Calculations on Ga(NMe2)3 adsorbed on bare bixbyite In2O3(111) (coverage 0.56 per nm², intact) with HSE06-D3//r2SCAN+rVV10 (remark: not checked against measurements; the gap nearly closes, so it's sensitive to the cell and method; counts from the monomer, though the vapour can be largely dimers) yield a ΔE_ads (negative means binding) of -3.63 eV.
With r2SCAN+rVV10, we obtain for the reaction Mg* + NH3(g) → Mg(NH3)* at a top Mg atom (originally bonded to 5 F) on (110)-oriented MgF2 surface (1.58 nm² cell) (remark: not checked against measurements) a reaction energy of ligand uptake of -1.41 eV.